Computed values

1. gaseous SnF2Cl2⁺, doublet, cation of: dichlorodifluorotin: ωB97X-D3(BJ) central atom–ligand distance d(Sn–F) 1.852 Å, central atom–ligand distance d(Sn–Cl) 2.332 Å, Cl-Sn-Cl bond angle 71 degrees, Cl–Sn–F interatomic angle 116 degrees, F-Sn-F bond angle 115 degrees
2. gaseous SnFBr3⁻, doublet, anion of: tribromofluorotin: ωB97X-D3(BJ) Sn–F distance 1.947 Å, central atom–ligand distance d(Sn–Br) 2.615 Å, smallest Br–Sn–Br bond angle 118 degrees, largest angle subtended at Sn by two Br atoms 121 degrees, Br–Sn–F interatomic angle 95 degrees
3. gaseous SnF2(OH)⁺, singlet, cation of: difluoro(hydroxo)tin: ωB97X-D3(BJ) central atom–ligand distance d(Sn–F) 1.842 Å, Sn–O distance 1.873 Å, F-Sn-F bond angle 115 degrees, min ∠F-Sn-O 120 degrees, widest angle at tin between Sn–F and Sn–O bonds 125 degrees
4. gaseous SnFI3, name: fluorotriiodotin: ωB97X-D3(BJ) Sn–F distance 1.910 Å, central atom–ligand distance d(Sn–I) 2.603 Å, F–Sn–I interatomic angle 106 degrees, I-Sn-I bond angle 113 degrees
5. gaseous SnF2Cl⁺, singlet, cation of: chlorodifluorotin: ωB97X-D3(BJ) central atom–ligand distance d(Sn–F) 1.845 Å, Sn–Cl distance 2.195 Å, Cl–Sn–F interatomic angle 124 degrees, F-Sn-F bond angle 112 degrees
6. gaseous SnF3(NH2)⁺, doublet, cation of: amidotrifluorotin: ωB97X-D3(BJ) central atom–ligand distance d(Sn–F) 1.858 Å, Sn–N distance 2.165 Å, smallest F–Sn–F bond angle 116 degrees, largest angle subtended at Sn by two F atoms 118 degrees, min ∠F-Sn-N 100 degrees, widest angle at tin between Sn–F and Sn–N bonds 101 degrees
7. gaseous SnF(OH)⁻, doublet, anion of: fluoro(hydroxo)tin: ωB97X-D3(BJ) Sn–F distance 2.040 Å, Sn–O distance 2.057 Å, F–Sn–O interatomic angle 90 degrees
8. gaseous SnF⁻, triplet, anion of: tin monofluoride: ωB97X-D3(BJ) Sn–F distance 2.041 Å
9. gaseous SnFI3⁺, doublet, cation of: fluorotriiodotin: ωB97X-D3(BJ) Sn–F distance 1.881 Å, shortest centre–ligand Sn–I bond distance 2.549 Å, largest Sn–I separation between centre and ligand 2.660 Å, min ∠F-Sn-I 108 degrees, widest angle at tin between Sn–F and Sn–I bonds 115 degrees, smallest I–Sn–I bond angle 75 degrees
10. gaseous SnF(OH)⁺, doublet, cation of: fluoro(hydroxo)tin: ωB97X-D3(BJ) Sn–F distance 1.871 Å, Sn–O distance 1.931 Å, F–Sn–O interatomic angle 111 degrees
11. gaseous SnF(OH)3⁺, doublet, cation of: fluorotrihydroxotin: ωB97X-D3(BJ) Sn–F distance 1.861 Å, shortest centre–ligand Sn–O bond distance 1.885 Å, largest Sn–O separation between centre and ligand 1.997 Å, min ∠F-Sn-O 109 degrees, widest angle at tin between Sn–F and Sn–O bonds 123 degrees, smallest O–Sn–O bond angle 69 degrees